Calculations on a nanosheet of rhombohedral GeSiO3 [No. 148] (1 layer thick) with GLLB-SC yield a CBM effective mass of 1.29 mₑ.